Computed values

With r²SCAN, we obtain for monoclinic NiPdSi$_2$ (space group Pm, #6) (remark: doubtful: it includes the strain energy of another functional's geometry) a formation energy of -0.47 eV/atom.
With TPSS, we obtain for trigonal HfN$_3$Zr$_2$ (space group P$\bar{3}$m1, #164) a formation energy of -1.86 eV/atom.